DFT results

| Formula | Symmetry | Method | Remark | Result |
|---|---|---|---|---|
| BaAg2MnV2O8 | No. 147 | r2SCAN+U | - | B/G 2.92; longitudinal sound velocity 4.86 km/s; transverse elastic wave velocity v_t 2.36 km/s; average sound speed v_avg 2.65 km/s; T_D 328 K; lower limit of lattice thermal conductivity 0.92 W/m-K |
| ScRh3Zn2 | No. 164 | r²SCAN | - | mean atoms-in-molecules (AIM) basin volume for Sc 9.2 Å^3; mean atoms-in-molecules (AIM) basin volume for Rh 17.9 Å^3; mean atoms-in-molecules (AIM) basin volume for Zn 11.3 Å^3 |
| Fe2(HPO3)3 | P63/m | r2SCAN+U | - | Weiss temperature θ_W -46 K |
| Mn(HF2)2 | No. 70 | r2SCAN+U | - | m*_DOS (electrons) 0.53 m₀; effective density of states for electrons at T = 300 K 9.8e+18 cm^-3; separation between the lowest conduction band and the next one of the same spin 0.76 eV; effective mass of holes 3.7 m₀; m*_DOS,h 4.6 m₀; N_v at 300 K 2.4e+20 cm^-3 |
| (NH4)2NaFeF6 | No. 225 | r2SCAN+U | - | ⟨q_Bader⟩(Na) 0.91 e; ⟨q_Bader⟩(Fe) 2.10 e; ⟨q_Bader⟩(N) -1.13 e; ⟨q_Bader⟩(H) 0.50 e; ⟨q_Bader⟩(F) -0.80 e |
| La2CuIn8 | No. 123 | r²SCAN | metallic, and in good metals electrons carry most of the heat | B/G 2.18; longitudinal sound velocity 3.52 km/s; transverse elastic wave velocity v_t 1.88 km/s; average sound speed v_avg 2.10 km/s; T_D 212 K; lower limit of lattice thermal conductivity 0.47 W/m-K |
| TiNbCAs | No. 187 | r²SCAN | - | real relative permittivity (n² − k²) at 633 nm 1.4; absorptive part ε_2 of the complex permittivity for 633 nm light 22 |
| MgTiPd4Zn2 | No. 123 | r²SCAN | - | imaginary part of the dielectric constant due to interband transitions at 3 eV 14; imaginary part of the dielectric constant due to interband transitions at 5 eV 5.5 |
| C12H9Cl2N5OZn2 | No. 15 | r2SCAN+rVV10 | - | elastic stiffness constant C44 4.7 GPa; elastic stiffness constant C55 10.2 GPa; elastic stiffness constant C66 2.8 GPa; elastic stiffness constant C15 -3.7 GPa; elastic stiffness constant C25 -2.7 GPa; elastic stiffness constant C35 -25.0 GPa |
| Y4CuAg2Al | No. 166 | r²SCAN | - | bulk modulus K 71 GPa |
| Rb2IrO2F4 | No. 12 | r²SCAN | - | hole effective mass perpendicular to the bc plane 28 m₀ |
| Ba2PtBi6 | P-3m1 | r2SCAN+rVV10 | - | imaginary part of the dielectric constant due to interband transitions at 3 eV 11; imaginary part of the dielectric constant due to interband transitions at 5 eV 6.7 |
| Rh2PdInB | No. 123 | r²SCAN | - | modulus of rigidity 79.1 GPa; Young's modulus (Y) 209 GPa; lateral contraction ratio ν 0.32; calculated density 10.3 g/cc; modulus of hydrostatic compression 197 GPa; A^U 0.74 |
| CuScZrSe4 | Imma | r²SCAN | - | imaginary part of the dielectric constant due to interband transitions at 3 eV 5.8; imaginary part of the dielectric constant due to interband transitions at 5 eV 7.9 |
| Ba2LaTi2O7 | No. 139 | r2SCAN+U | - | maximum sphere-projected spin moment 0.31 Bohr magnetons |
| ZrPd6In5 | Immm | r²SCAN | - | N(E_F) 0.34 per eV per atom |